First-principles data

| Compound | Space group | Case | Theory | Quadrupole coupling eQVzz/h of ¹⁴N [MHz] | Net spin on the atom (in its Voronoi cell) [electrons] |
|---|---|---|---|---|---|
| wurtzite AlN | P63mc | Mo on Al's site, charge +1, spin 1, about C3v symmetry, nucleus: N with 3 Al at 1.90 to 1.92 Å and 1 Mo at 1.96 Å, 1.96 Å from the atom with the most spin, mean of 3 alike | r²SCAN on HSE06 geometries | -0.50 | 0.074 |